Simulation summary

* Hf2NiAsP (P6_3/mmc): LDA (remark: doubtful: it includes the strain energy of another functional's geometry) formation enthalpy -1.15 eV atom⁻¹
* Li2TeCl6 (P-31m), two-dimensional (2D) nanosheet, 1-layer slab: SevenNet-0+D3(BJ) (machine-learned potential) formation enthalpy -1.29 eV atom⁻¹
* KNaPdS2 (Cmc21): PBEsol formation enthalpy -0.90 eV atom⁻¹
* Zr6Mn7 (R-3m): r2SCAN formation enthalpy 0.15 eV atom⁻¹
* ScPd2Ga (Fm-3m): PBEsol formation enthalpy -0.89 eV atom⁻¹
* CaInClBr2 (Cmcm): LDA (remark: doubtful: it includes the strain energy of another functional's geometry) formation enthalpy -1.85 eV atom⁻¹
* Al5P2As2Sb (R3m): r2SCAN formation enthalpy -0.56 eV atom⁻¹
* Ba5SrO6 (C2/m): HSE06 formation enthalpy -2.58 eV atom⁻¹
* Ca2Ag (I4/mcm): OFR2 (remark: doubtful: it includes the strain energy of another functional's geometry) formation enthalpy -0.19 eV atom⁻¹
* Hf6InPb (P-6m2): HSE06 (remark: doubtful: it includes the strain energy of another functional's geometry) formation enthalpy -0.10 eV atom⁻¹
* Cd5SSe4 (C2/m): PBEsol formation enthalpy -0.48 eV atom⁻¹
* Ta4GaSe4S4 (F-43m): HSE06 formation enthalpy -1.03 eV atom⁻¹
* Ca4Cd3Ag (Im-3m): LDA (remark: doubtful: it includes the strain energy of another functional's geometry) formation enthalpy -0.34 eV atom⁻¹
* Cd8S5SeTe2 (Pmm2): PBEsol formation enthalpy -0.53 eV atom⁻¹
* BaPdZnAl (R3m): r2SCAN formation enthalpy -0.52 eV atom⁻¹
* Hf2SnSe6 (C2/m), two-dimensional (2D) nanosheet, 1-layer slab: r2SCAN+D3(BJ) formation enthalpy -1.07 eV atom⁻¹